When a (001)-oriented tetragonal Ni4SiB surface in #125 (nonmagnetic calculation) is calculated with r2SCAN meta-GGA, the surface energy is 2.2 J/m².

When the (20-1) surface of Tl2LaSbS4 in C2 is calculated with r2SCAN+rVV10, the surface energy is 0.4 J/m².